Simulation summary

crystal, space group, case, theory, remark, result
BaRu2Sb2, I4/mmm, -, r2SCAN meta-GGA, -, net magnetic moment 0.0 μB per atom
Ni4YB(10-11) slab, P6/mmm, without spin polarization, DFT (PBEsol), -, work function 3.9 eV
AlSb(010) slab, Cm, -, r2SCAN+rVV10, -, surface energy 0.8 J/m²
BiNaSe2, P41212, carriers: electrons, HSE06 hybrid DFT, -, "least vertical distance from the electrons' band to the next, near its edge, in HSE06 0.00 eV; least vertical distance from the electrons' band to the next, near its edge, in HSE06, up to 5 eV 0.00 eV"
BiCaNaRb2Se, P4/nmm, -, r2SCAN+rVV10, -, net magnetic moment 0.0 μB per atom
CeCa6O8, Fm-3m, -, HSE06 hybrid DFT, -, calculated least direct gap 4.83 eV; calculated band gap with spin-orbit coupling 4.66 eV; density 3.72 g/cm³; energy above competing phases 66 meV/atom
wurtzite BeS, -, "temperature: 300, grain: 1000", r2SCAN meta-GGA, -, lattice thermal conductivity along c at 300 K by the Boltzmann equation in r2SCAN 115.93 W/(m K)
CaSc3Ge4Te4, P4mm, -, r2SCAN+rVV10, -, volume 23 Å³ per atom
Cr2NiO7, P21, -, r2SCAN+U, -, shear modulus 22 GPa; Young's modulus 55 GPa
ordered Cd0.5Zn0.5Se0.5S0.5, P3m1, -, r2SCAN+rVV10, -, formation energy -0.8 eV per atom
LiBC, P63/mmc, -, r2SCAN+rVV10, -, density 2.18 g/cm³; energy above competing phases -88 meV/atom; cohesive energy 5.66 eV/atom
Mo3Al2O12, Pbcn, -, r2SCAN meta-GGA, -, formation energy -2.5 eV per atom
CsInO2, Pbca, -, HSE06 hybrid DFT, -, calculated least direct gap 3.45 eV
Cs3Cu5O4, C2/m, temperature: 300, "Boltzmann equation in PET-MAD, on a structure that the potential relaxed and DFT didn't", -, share of the lattice thermal conductivity that is tunnelling between modes at 300 K by the Boltzmann equation in a learned potential 46.35 %; share of the heat-carrying phonons' scattering that is by four-phonon collisions at 300 K by the Boltzmann equation in a learned potential 20.9 %; free path beyond which half of the heat is carried at 300 K by the Boltzmann equation in a learned potential 1.2 nm; lattice thermal conductivity along a at 300 K by the Boltzmann equation in a learned potential 0.25 W/(m K); lattice thermal conductivity along b at 300 K by the Boltzmann equation in a learned potential 0.36 W/(m K); lattice thermal conductivity along c at 300 K by the Boltzmann equation in a learned potential 0.50 W/(m K)
BiHg5Li3(11-21) slab, P-62m, -, DFT (PBEsol), -, surface energy 0.4 J/m²
VOF4, P21/m, -, r2SCAN+U+rVV10, -, formation energy -2.4 eV per atom
GaLu6La2, I4/mmm, -, r2SCAN meta-GGA, -, bulk modulus 43 GPa
CuPbOSe, P4/nmm, -, DFT (PBEsol), -, bulk modulus 35 GPa
Y2IrO6, P21/c, -, r2SCAN meta-GGA, without LO-TO splitting, highest zone-center phonon frequency 719 cm⁻¹
RhFeLa2O6, P21/c, -, r2SCAN+U, -, net magnetic moment 0.0 μB per atom
NiSeS, F-43m, -, r2SCAN+rVV10, -, density 5.14 g/cm³; energy above competing phases 75 meV/atom; cohesive energy 3.89 eV/atom; states at Fermi level 0.34 per eV per atom
Ga20CdP20S, P3, -, r2SCANh, -, calculated band gap with spin-orbit coupling 2.25 eV; density 4.19 g/cm³; energy above competing phases 21 meV/atom
ZrC7, P-43m, -, r2SCAN meta-GGA, -, density 4.45 g/cm³; cohesive energy 5.92 eV/atom
GaMgBaNaSe4, I-4, -, DFT (PBEsol), -, formation energy -1.2 eV per atom